DFT results

formula	symmetry	functional	heat of formation [eV/atom]
Mg-Y-Cu-Zn compound MgYCuZn	F-43m, cubic	WC	-0.3